Computed values

At the r2SCAN+rVV10 level, the clean InP(110) surface after uptake of 16.3 F atoms/nm² (1.47 nm² surface cell) (remark: a rebuilt layer, which a real surface needn't reach; from a provisional projection) shows an average ICOHP of the F-P bonds for added F coordinated to 1 P of -9.21 eV and a mean ICOBI per F–P bond, added F with 1 P neighbors of 0.72.